Simulation summary

PBEsol ΔSCF on r²SCAN geometries run on baddeleyite (ZrO2), nearest-neighbor Ga(Zr)–Y(Zr) pair, charge -2, atom: Ga with 6 O at 1.91 to 2.18 Å, part of the defect (remark: such values missed their lab check, which had only other elements) finished: core-level Ga 2p binding-energy shift (relative to Ga on Zr's site at charge -1) = -0.25 eV
HSE06 ΔSCF on r²SCAN geometries run on amorphous Ga2O3, Ga atom (with a share of the trapped electrons; neighbours O at 1.82, 1.88 and 1.93 Å; nearest metal Ga at 2.43 Å; 1.99 Å from the defect) at an O vacancy holding one H (charge -1; as H on metal; the missing O was bonded to 3 Ga; nearest metals Ga at 1.9 Å, Ga at 1.9 Å, Ga at 2.0 Å, Ga at 2.6 Å and Ga at 3.2 Å) (remark: not checked against measurements; a learned potential made the glass; metals trap two of the electrons; without the cell's charged background, about 0.2 eV higher per unit of positive charge) finished: core-level Ga 2p binding-energy shift (relative to its element's mean in the defect-free film) = -0.81 eV